GaN (wurtzite), Mg content 12.5% and Sn content 12.5% of cation sites (zero external stress, single Ga36Mg6Sn6N48 SQS cell, concerted ferroelectric switching via layered hexagonal geometry) was studied in r2SCAN+rVV10, where its transition-state cell volume normalized per cation site equals 23.11 Å³, its saddle-point c/a ratio equals 1.381 and its computed band-gap energy (at the transition state) equals 1.11 eV. Within r2SCAN+rVV10, ZrO2:Be (Pca2₁, 3.12% cation-site substitution, 1.56% of O sites vacant for charge balance) ((001) film, 0% biaxial strain, one Zr31BeO63 SQS, lowest-barrier unconstrained switching path found, 32 f.u.) is found to have a transition-state cell volume normalized per cation site of 34.05 Å³ and a computed band-gap energy (at the transition state) of 4.42 eV. Y,Nb-codoped polar orthorhombic ZrO2 (Pca2₁) with 6.25% Y and 6.25% Nb on the cation sites (+2% biaxially strained (001) film, disorder represented by a single Zr28Y2Nb2O64 SQS, concerted polarization flip via Pbcm as the oxygens pass between cations from one side of their plane to the other) was studied in r2SCAN+rVV10, where its transition-state cell volume normalized per cation site equals 33.85 Å³ and its computed band-gap energy (at the transition state) equals 3.34 eV. Within r2SCAN+rVV10, zb-AlN:Mg,Mo with Mg on 6.25% and Mo on 2.08% of cation sites (σ = 0, single SQS configuration, Al44Mg3MoN48) is found to have a V per cation of 21.20 Å³. the non-polar Pbcn phase of HfO2 with 3.12% of the cations replaced by Si and 3.12% by Ce (σ = 0, single SQS configuration, Hf30SiCeO64) was studied in r2SCAN+rVV10, where its V per cation equals 36.07 Å³. Within r2SCAN+rVV10, polar orthorhombic (Pca21) HfO2 with Sr on 3.12% of the cation sites and Mo on 3.12% of the cation sites (stress-free, one quasi-random Hf30SrMoO64 cell, uniform polarization reversal with the polar and spacer layers swapping roles) (remark: another path to the same state is lower) is found to have a transition-state cell volume normalized per cation site of 35.39 Å³ and a computed band-gap energy (at the transition state) of 2.58 eV. wurtzite Zn0.67Mg0.33O:La with 4.17% cation-site substitution and 2.08% of cation sites vacant for charge compensation (zero stress, single Zn29Mg16La2O48 SQS, lowest-energy unconstrained switching path found, 48 f.u. reversed) was studied in r2SCAN+rVV10, where its transition-state cell volume normalized per cation site equals 23.14 Å³, its saddle-point c/a ratio equals 1.324 and its computed band-gap energy (at the transition state) equals 2.18 eV. Within r2SCAN+rVV10, AlN with dual cation substitution by Mg (8.33%) and Hf (8.33%) in the layered-hexagonal (h-BN-type) phase, layers held planar (0% biaxial strain relative to the wurtzite phase's (0001) plane, one Al40Mg4Hf4N48 SQS cell) is found to have a V per cation of 19.47 Å³, a c/a lattice parameter ratio of 1.410 and a mean in-plane stress (tensile positive) of -29.2 GPa. polar orthorhombic (Pca21) Hf0.25Zr0.75O2 with Ca on 6.25% of the cation sites and compensating vacancies on 3.12% of the O sites (stress-free, one quasi-random Zr23Hf7Ca2O62 cell) was studied in r2SCAN+rVV10, where its V per cation equals 34.05 Å³ and its average anion off-centering along the polar direction, relative to the fluorite sites equals 0.264 angstrom. Hf0.75Zr0.25O2:Gd (Pca2₁, 6.25% cation-site substitution, 1.56% of O sites vacant for charge balance) (all stresses relaxed to zero, one SQS model Hf23Zr7Gd2O63, homogeneous (not domain-wall) switching with polar and spacer layers swapped) was studied in r2SCAN+rVV10 (remark: 4f levels left out), where its transition-state cell volume normalized per cation site equals 33.72 Å³ and its computed band-gap energy (at the transition state) equals 4.23 eV. wurtzite ZnO with Na on 8.33% of the cation sites and Ga on 8.33% of the cation sites (stress-free, one quasi-random Zn40Na4Ga4O48 cell, uniform polarization reversal through the layered hexagonal structure) was studied in r2SCAN+rVV10, where its transition-state cell volume normalized per cation site equals 22.77 Å³, its saddle-point c/a ratio equals 1.321 and its computed band-gap energy (at the transition state) equals 1.27 eV. Within r2SCAN+rVV10, wurtzite ZnO with Cd on 25% of the cation sites ((0001) film at +2% biaxial strain, one quasi-random Zn36Cd12O48 cell, lowest unconstrained path found for polarization reversal in 48 formula units) is found to have a transition-state cell volume normalized per cation site of 25.75 Å³, a saddle-point c/a ratio of 1.532 and a computed band-gap energy (at the transition state) of 0.81 eV.